Computed values

[r²SCAN + transition-state theory with a kT/h prefactor] a regular Ga-O bond near the interface of amorphous SiO2 on β-Ga2O3(010), 1.5 Å into the β-Ga2O3 from interface 1, total charge 0, reaction: Ga-O + H2 → Ga-H + H-O (remark: one path at one site in one model; not checked against measurements): log10 of the zero-point-energy-corrected forward reaction frequency in Hz (s⁻¹) at 125 °C = -3.5, log10 of the zero-point-energy-corrected forward reaction frequency in Hz (s⁻¹) at 400 °C = 3.4, log10 of the ZPE-corrected reverse rate constant in s⁻¹ at 125 °C = 4.0, log10 of the ZPE-corrected reverse rate constant in s⁻¹ at 400 °C = 7.9
[HISS + transition-state theory with a kT/h prefactor] Si dangling bond with three Si back-bonds near the SiO₂/Si₀.₇₅Ge₀.₂₅(001) interface, the Si₀.₇₅Ge₀.₂₅ strained to Si, 0.8 Å into the Si0.75Ge0.25 from interface 2, total charge 0, reaction: Si• + NH3 → Si-NH2 + H (remark: one path at one site in one model; the bonds that change differ from those named; the released atom ends up bonded, not free; not checked against measurements): log10 of the zero-point-energy-corrected forward reaction frequency in Hz (s⁻¹) at 125 °C = -7.7, log10 of the zero-point-energy-corrected forward reaction frequency in Hz (s⁻¹) at 400 °C = 1.0
[HISS + transition-state theory with a kT/h prefactor] unsaturated bond on a Ge atom bonded to three other Ge atoms, close to the interface of GeO₂ on Ge(001), model 2, 0.2 Å into the Ge from interface 2, total charge 0, reaction: Ge• + H2 → Ge-H + H (remark: one path at one site in one model; the released atom ends up bonded, not free; not checked against measurements): log10 of the zero-point-energy-corrected forward reaction frequency in Hz (s⁻¹) at 125 °C = -2.4, log10 of the zero-point-energy-corrected forward reaction frequency in Hz (s⁻¹) at 400 °C = 4.1, log10 of the ZPE-corrected reverse rate constant in s⁻¹ at 125 °C = -2.3, log10 of the ZPE-corrected reverse rate constant in s⁻¹ at 400 °C = 4.2
[RPBE + transition-state theory with a kT/h prefactor] near-interface C dangling bond backed by three Si, SiO₂ on the polar faces of 4H-SiC, model 3, 0.8 Å into the 4H-SiC from interface 2, the C face, (000-1), of 4H-SiC against SiO2, total charge 0, reaction: C• + H2 → C-H + H (remark: one path at one site in one model; the same calculation in HSE06 missed its lab check): log10 of the zero-point-energy-corrected forward reaction frequency in Hz (s⁻¹) at 125 °C = 6.4, log10 of the zero-point-energy-corrected forward reaction frequency in Hz (s⁻¹) at 400 °C = 9.3, log10 of the ZPE-corrected reverse rate constant in s⁻¹ at 125 °C = 8.7, log10 of the ZPE-corrected reverse rate constant in s⁻¹ at 400 °C = 10.6
[HSE06 + transition-state theory with a kT/h prefactor] an O vacancy near the interface of amorphous HfO2 on amorphous SiO2, 2.0 Å into the amorphous HfO2 from interface 1, total charge +1, reaction: H in the O vacancy → the vacancy + H on a nearby anion (remark: one path at one site in one model; not checked against measurements): log10 of the zero-point-energy-corrected forward reaction frequency in Hz (s⁻¹) at 125 °C = -22.5, log10 of the zero-point-energy-corrected forward reaction frequency in Hz (s⁻¹) at 400 °C = -7.8
[HSE06 + transition-state theory with a kT/h prefactor] O-vacancy defect near the interface of an amorphous SiO₂ film on amorphous InGaZnO₄, 0.8 Å into the amorphous InGaZnO4 from interface 1, total charge +1, reaction: H in the O vacancy → the vacancy + H on a nearby anion (remark: one path at one site in one model; not checked against measurements): log10 of the zero-point-energy-corrected forward reaction frequency in Hz (s⁻¹) at 125 °C = -13.0, log10 of the zero-point-energy-corrected forward reaction frequency in Hz (s⁻¹) at 400 °C = -2.2
[HSE06 + transition-state theory with a kT/h prefactor] regular Zn–O bond near the interface between amorphous InGaZnO₄ and amorphous HfO₂ on top of it, 0.4 Å into the amorphous HfO2 from interface 1, total charge 0, reaction: among the atoms of Zn-O + HF, a step that breaks Ga-O, Ga-O, Zn-O, Zn-O, O-H, Hf-O and Hf-O and forms Zn-O, O-H and Hf-O (remark: one path at one site in one model; a more direct path may be much lower; more than one step, with one saddle converged; not checked against measurements): log10 of the zero-point-energy-corrected forward reaction frequency in Hz (s⁻¹) at 125 °C = -11.0, log10 of the zero-point-energy-corrected forward reaction frequency in Hz (s⁻¹) at 400 °C = -1.0, log10 of the ZPE-corrected reverse rate constant in s⁻¹ at 125 °C = -14.4, log10 of the ZPE-corrected reverse rate constant in s⁻¹ at 400 °C = -3.0
[HSE06 + transition-state theory with a kT/h prefactor] regular In–O bond near the interface between amorphous In₂O₃ and amorphous HfO₂ on top of it, 0.5 Å into the amorphous In2O3 from interface 1, total charge 0, reaction: among the atoms of In-O + H2, a step that breaks In-O, In-O, In-O, In-O, In-O, In-O and H-H and forms In-O, In-O, In-O, In-H, In-H, In-O, In-O, In-O and O-H (remark: one path at one site in one model; a more direct path may be much lower; may include a change elsewhere in the stack; not checked against measurements): log10 of the zero-point-energy-corrected forward reaction frequency in Hz (s⁻¹) at 125 °C = 2.3, log10 of the zero-point-energy-corrected forward reaction frequency in Hz (s⁻¹) at 400 °C = 6.9, log10 of the ZPE-corrected reverse rate constant in s⁻¹ at 125 °C = -7.9, log10 of the ZPE-corrected reverse rate constant in s⁻¹ at 400 °C = 0.9
[HISS + transition-state theory with a kT/h prefactor] Ge dangling bond, two Ge and one Si backbonds, near the SiO₂/Si₀.₂₅Ge₀.₇₅(001) interface with relaxed Si₀.₂₅Ge₀.₇₅, 0.5 Å into the Si0.25Ge0.75 from interface 2, total charge +1, reaction: Ge-H + H on an anion → bare Ge + H2 (remark: one path at one site in one model; the same calculation in HSE06 missed its lab check): log10 of the zero-point-energy-corrected forward reaction frequency in Hz (s⁻¹) at 125 °C = 4.9, log10 of the zero-point-energy-corrected forward reaction frequency in Hz (s⁻¹) at 400 °C = 8.4, log10 of the ZPE-corrected reverse rate constant in s⁻¹ at 125 °C = 7.1, log10 of the ZPE-corrected reverse rate constant in s⁻¹ at 400 °C = 9.7
[RPBE + transition-state theory with a kT/h prefactor] near-interface N dangling bond with mixed back bonds (two Al, one Ga) for Si₃N₄ on polar-oriented Al₀.₂₅Ga₀.₇₅N, 0.8 Å into the Al0.25Ga0.75N from interface 2, the N face, (000-1), of Al0.25Ga0.75N against Si3N4, total charge 0, reaction: N-H + H′2 → N-H′ + HH′ (remark: one path at one site in one model; an end point may not be fully relaxed; more than one step, with one saddle converged; not checked against measurements): log10 of the zero-point-energy-corrected forward reaction frequency in Hz (s⁻¹) at 125 °C = 6.3, log10 of the zero-point-energy-corrected forward reaction frequency in Hz (s⁻¹) at 400 °C = 9.3
[HSE06 + transition-state theory with a kT/h prefactor] normal O site near the interface of an amorphous Al₂O₃ film on amorphous InGaZn₄O₇, 0.1 Å into the amorphous Al2O3 from interface 1, total charge +1, reaction: O-H → H on another O, sought towards the channel's middle (remark: one path at one site in one model; not checked against measurements): log10 of the zero-point-energy-corrected forward reaction frequency in Hz (s⁻¹) at 125 °C = 10.9, log10 of the zero-point-energy-corrected forward reaction frequency in Hz (s⁻¹) at 400 °C = 12.0, log10 of the ZPE-corrected reverse rate constant in s⁻¹ at 125 °C = 9.9, log10 of the ZPE-corrected reverse rate constant in s⁻¹ at 400 °C = 11.4
[RPBE + transition-state theory with a kT/h prefactor] an N dangling bond (backed by two Si) near the interface of nitrided SiO2 on Si(110), 0.3 Å into the amorphous SiO2 from interface 2, total charge 0, reaction: N-H → bare N + H in a nearby bond (remark: one path at one site in one model; not checked against measurements): log10 of the zero-point-energy-corrected forward reaction frequency in Hz (s⁻¹) at 125 °C = -21.6, log10 of the zero-point-energy-corrected forward reaction frequency in Hz (s⁻¹) at 400 °C = -7.3, log10 of the ZPE-corrected reverse rate constant in s⁻¹ at 125 °C = 2.8, log10 of the ZPE-corrected reverse rate constant in s⁻¹ at 400 °C = 7.1
[RPBE + transition-state theory with a kT/h prefactor] a Si dangling bond (backed by one Ge, one O and one Si) near the interface of SiO2 on Si0.5Ge0.5(001) strained to Si, 0.7 Å into the Si0.5Ge0.5 from interface 2, total charge 0, reaction: Si-H → bare Si + H in a nearby bond (remark: one path at one site in one model; the same calculation in HSE06 missed its lab check): log10 of the zero-point-energy-corrected forward reaction frequency in Hz (s⁻¹) at 125 °C = -19.7, log10 of the zero-point-energy-corrected forward reaction frequency in Hz (s⁻¹) at 400 °C = -6.1, log10 of the ZPE-corrected reverse rate constant in s⁻¹ at 125 °C = 4.9, log10 of the ZPE-corrected reverse rate constant in s⁻¹ at 400 °C = 8.4
[RPBE + transition-state theory with a kT/h prefactor] Si3≡Si• dangling bond near the Al₂O₃/Si(001) interface, 0.5 Å into the Si from interface 2, the lower (001) face of Si against Al2O3, total charge 0, reaction: Si-H → bare Si + H in a nearby bond (remark: one path at one site in one model; the same calculation in HSE06 missed its lab check): log10 of the zero-point-energy-corrected forward reaction frequency in Hz (s⁻¹) at 125 °C = -14.3, log10 of the zero-point-energy-corrected forward reaction frequency in Hz (s⁻¹) at 400 °C = -3.0, log10 of the ZPE-corrected reverse rate constant in s⁻¹ at 125 °C = 6.4, log10 of the ZPE-corrected reverse rate constant in s⁻¹ at 400 °C = 9.3
[HISS + transition-state theory with a kT/h prefactor] O-vacancy defect near the interface of an amorphous HfO₂ film on amorphous InGa₃Zn₂O₈, 6.3 Å into the amorphous InGa3Zn2O8 from interface 1, total charge +2, reaction: H in the O vacancy + H on a nearby anion → the vacancy + H2 (remark: one path at one site in one model; the H2 is bound to the site; a doubtful saddle; an unconfirmed saddle; not checked against measurements): log10 of the zero-point-energy-corrected forward reaction frequency in Hz (s⁻¹) at 125 °C = -2.5, log10 of the zero-point-energy-corrected forward reaction frequency in Hz (s⁻¹) at 400 °C = 4.1
[HISS + transition-state theory with a kT/h prefactor] trivalent silicon center (nearest neighbors: two Si, one O) near the interface in HfO₂/Si(001) with an interfacial layer of nitrided SiO₂, 0.4 Å into the Si from interface 1, the upper (001) face of Si against SiO2, total charge 0, reaction: Si• + H2 → Si-H + H (remark: one path at one site in one model; the released atom ends up bonded, not free; the same calculation in HSE06 missed its lab check): log10 of the zero-point-energy-corrected forward reaction frequency in Hz (s⁻¹) at 125 °C = 3.7, log10 of the zero-point-energy-corrected forward reaction frequency in Hz (s⁻¹) at 400 °C = 7.7